r2SCAN + T-matrix and Boltzmann transport run on zincblende aluminum phosphide, substitutional F on the P site, 1E20 defects/cm3 of charge +2, F relaxes away from the ideal site, no phonon scattering by carriers, single-mode RTA, 300 K (remark: this method missed its lab check on dopants that give free carriers; the defect's scattering is probably a little low) finished: 50% accumulation frequency of the lattice thermal conductivity = 2.1 THz, mean free path below which phonons carry 50% of the heat = 280 nm